rev-vdW-DF2 predicts that the reaction Al(CH3)2* + CuCl* → Al(CH3)2Cl* + Cu* on Al/Cu-terminated θ-CuAl2(101) (remark: this method missed its lab check; the saddle is only one stage's, and another may be higher; DFT didn't follow the whole path; the top lies below the separated reactants or products) has an activation barrier from the separately adsorbed reactants of -0.06 eV.
RPBE//rev-vdW-DF2 predicts that adsorbed MoBr4 + adsorbed Si → adsorbed MoBr3 + adsorbed SiBr on Si-terminated Mo5Si3(110) (remark: only an estimate, as no saddle converged; the top lies below the separated reactants or products) has an activation barrier from the separately adsorbed reactants of -0.14 eV.
r2SCAN+rVV10//rev-vdW-DF2 predicts that the step MoF5* + Al* → MoF4* + AlF* on Mo(110) with a preadsorbed Al coverage of 14.3 nm⁻² (1.12 nm² surface supercell) (remark: the same calculation in rev-vdW-DF2 missed its lab check on clean surfaces' barriers; an adsorbed state may be short-lived; it may split as it lands) has an activation barrier from the separately adsorbed reactants of 0.74 eV.
optB88-vdW//rev-vdW-DF2 gives ZrF4* + SiI3* → ZrF3* + SiFI3* over Si-terminated ZrSi2(021), with the axes ordered c < a < b (remark: the same calculation in rev-vdW-DF2 missed its lab check; further bonds break past the saddle) an activation barrier from the separately adsorbed reactants of 0.90 eV.